Computed values

compound & symmetry & case & functional & remark & result \\
\hline
Nd1 O4 Sc1 & Cm, no. 8 & - & PBEsol & - & maximum local spin moment 2.811 Bohr magnetons; excess enthalpy over a mechanical mixture of C2/m ScO$_{2}$ and C2/m NdO$_{2}$ 70.88 meV per atom \\
Ca2 O6 Os1 Sc1 & P2$_{1}$/c, no. 14 & - & PBEsol & not the ground state & maximum local spin moment 1.472 Bohr magnetons \\
Mn1 Pt2 Se6 & C2/m, no. 12 & two-dimensional structure, 1 layer & HLE16 & - & maximum local spin moment 4.027 Bohr magnetons \\
Mn2CoO6 & C2/m & - & r²SCAN+D3(BJ) & not the ground state & maximum local spin moment 2.689 Bohr magnetons \\